First-principles data

[DFT (PBE)] MoSeTe, 2D slab, +2% in-plane biaxial strain (remark: doubtful): valence band maximum below the vacuum level = 5.52 eV
[rev-vdW-DF2] GeSe, 2D slab, lattice fixed to that of GeS: valence band maximum below the vacuum level = 4.06 eV
[LAK] PbS, sheet: valence band maximum below the vacuum level = 4.71 eV
[DFT (r2SCAN)] InS, 2D slab, uniaxial strain of -2.4% parallel to the shortest primitive vector: valence band maximum below the vacuum level = 6.72 eV
[DFT (LDA)] HgGeBr₅Cl, 2D slab (remark: doubtful): valence band maximum below the vacuum level = 7.03 eV
[DFT (LDA)] HfS₂, 2D slab, uniaxial strain of +1% parallel to the shortest primitive vector: valence band maximum below the vacuum level = 6.61 eV
[hybrid DFT (HSE06)] ordered In₀.₅AlGa₀.₅Se₃, 2D slab (remark: doubtful): valence band maximum below the vacuum level = 6.30 eV
[DFT (PBE)] Zn₂NBr, 2D slab (remark: doubtful): valence band maximum below the vacuum level = 4.25 eV
[DFT (PBEsol)] BiSbSe3, sheet: valence band maximum below the vacuum level = 5.62 eV
[DFT (PBEsol)] SrSbSe₂Cl, 2D slab: valence band maximum below the vacuum level = 5.39 eV
[DFT (PBEsol)] ZrSnS₄, 2D slab, uniaxially strained in-plane by +1.5%, normal to a shortest lattice vector: valence band maximum below the vacuum level = 6.49 eV
[rSCAN] ordered Sn₀.₅Ge₀.₅Se₀.₅Te₀.₅, 2D slab, uniaxial strain of +1.6% parallel to the shortest primitive vector, no Poisson relaxation (remark: doubtful): valence band maximum below the vacuum level = 4.12 eV